DFT results

| compound | space group | system | theory | remark | result |
|---|---|---|---|---|---|
| monoclinic PtSnS4 | P2/m | - | PBE+D3(BJ) | doubtful | static permittivity 17.1 |
| monoclinic W2Se3S | Cm | isolated sheet, layer count 1 | rev-vdW-DF2 | - | ionization potential 5.43 eV |
| CuNi | - | (101) thin film, approx. thickness: 8 Å, orientation: {111} (parent cubic basis) | PBE | - | work function 5.11 eV |
| GeSb2Se4 | R3m | - | optB88-vdW | - | energy of formation -0.29 eV per atom |
| trigonal SnGe | P3m1 | - | PBE | - | density of states within about 0.2 eV of the Fermi level 0.117 states/eV per atom |
| rhombohedral AlGaO3 | R32 | neutral vacant Ga site (Va_Ga), 40-atom host supercell | r2SCAN | - | net spin moment of the cell 3 μB; largest spin moment on one atom 0.538 μB |
| tetragonal CdMg2PI2Cl | P4/mmm | neutral antisite P on the I sublattice (P_I), 28-site supercell, all Δμ = 0 relative to the elemental phases | MACE-MPA-0 (machine-learned potential) | - | defect formation energy 1.99 eV |
| GaAs | - | (110) thin film, ~10 Å thick, outermost As replaced by N | PBE | - | mean distance to the nearest neighbour 2.212 Å; height between the outermost atoms 6.904 Å; distance from a replaced site to the nearest atom of the rest of the film 1.925 Å |